Simulation summary

Compound; Method; Remark; Electron barrier [eV]; Hole barrier [eV]
CdTe(110) covered by V3B2; r2SCAN with HSE06 band edges; this method failed its lab check; 0.06; 1.18
CdSe(0001) covered by V3Pt; r2SCAN with HSE06 band edges; this method failed its lab check; -0.27; 1.69
Pna2_1 ZnSiN2(100) with an I4/mmm Pt2Si(100) overlayer; r2SCAN+rVV10 with HSE06 band edges; this method failed a lab check: a barrier's change between two metals on one substrate; 2.71; 2.17
Pbam Bi2Al4O9(001) with a Fm-3m Th(100) overlayer; r2SCAN+rVV10 with HSE06 band edges; this method failed a lab check: a barrier's change between two metals on one substrate; 0.99; 2.87